First-principles data

Q: What does r²SCAN give for an In atom (bonded to 5 O; 2.27 Å from the defect) at an O vacancy (charge +2; the missing O was bonded to 3 In and 1 Zn; nearest metals Zn at 1.7 Å, In at 2.2 Å, In at 2.3 Å, Ga at 3.1 Å and Ga at 3.3 Å) in InGaZnO4 in the amorphous state (remark: such values missed their lab check, which had only other elements; a learned potential made the glass; includes a lasting rearrangement of the glass)?
A: The C_Q (e²qQ/h) of ¹¹⁵In is 220 MHz and the quadrupolar asymmetry parameter ηQ is 0.53.